{"formula": "SnSi11", "sg": "Pm, monoclinic", "case": "neutral native Si interstitial, 24-atom host supercell", "xc": "DFT-HSE06", "calculated largest Eg near the Fermi energy [eV]": 0.345, "calculated highest occupied to lowest unoccupied eigenvalue gap [eV]": 0.000}
{"formula": "(110)-oriented BiCuSF2 surface", "sg": "Cmcm, orthorhombic", "case": "d_slab = 11.0 Å", "xc": "DFT-HSE06", "valence band maximum below the vacuum level [eV]": 6.45}